DD-r²SCAN gives a Bi dopant on an In site in InP (spin magnetic moments of 1 and 0 μB in charge states +1 and 0, respectively) a generalized coordinate change ΔQ, charge states +1/0 of 1.46 amu^½ Å and a max. atomic displacement, +1/0 of 0.06 Å.
HISS gives a Co dopant on a Si site in 3C-SiC in F-43m (μ_tot(q = 0) = 3 μB, μ_tot(q = -1) = 4 μB, q = 0 in a metastable atomic configuration) (remark: the spin is unsure) a generalized coordinate change ΔQ, charge states 0/-1 of 0.78 amu^½ Å and a max. atomic displacement, 0/-1 of 0.06 Å.
r2SCAN meta-GGA predicts that a Re dopant on an Al site in α-Al₂O₃ in R-3c (spin magnetic moments of 2 and 1 μB in charge states 0 and -1, respectively) has a generalized coordinate change ΔQ, charge states 0/-1 of 1.49 amu^½ Å and a max. atomic displacement, 0/-1 of 0.12 Å.
r2SCAN meta-GGA predicts that B on N's site in BN in F-43m (net spin 2 μB at charge 0 and 1 μB at charge -1) (remark: the spin is unsure) has a generalized coordinate change ΔQ, charge states 0/-1 of 0.64 amu^½ Å and a max. atomic displacement, 0/-1 of 0.10 Å.